Calculated properties

- Y2TaNbO8 (space group C2, No. 5), neutral niobium vacancy, 48-atom supercell: GGA-PBEsol average outward breathing displacement of the defect's nearest neighbours 0.190 angstrom, max. displacement of host atoms 0.381 angstrom
- Ge3C5 (space group P-43m, No. 215): GGA-PBE ΔH_f 0.68 eV per atom
- ZrSn2S6 (space group C2/m), sheet, 2 layers: rev-vdW-DF2 electron affinity 5.91 eV
- ordered NiP0.5As0.5 (space group P-6m2, No. 187), (11-20) surface, thickness t = 7.0 Å: rVV10 density of electronic states g(E) within roughly 0.2 eV on either side of the Fermi level 0.593 states/eV per atom
- ordered Ge1.5Si1.5N4 (space group P-6, No. 174), neutral silicon-on-nitrogen antisite defect (next to 2 Ge and 1 Si), 28-atom supercell, referenced to the pure elements: GGA-PBEsol E_f 5.69 eV
- SnSi5Ge5C (space group Cm, No. 8): mBJ (remark: doubtful) m_e* 0.31 m0
- fcc Ni, (111) surface, thickness t = 10.0 Å: AM05 magnetization M 0.64 μB/atom
- ordered Zn0.8Cd0.2S (space group I-4m2, No. 119): GGA-PBEsol unit-cell edge length a 3.844 angstrom, lattice parameter c 27.46 angstrom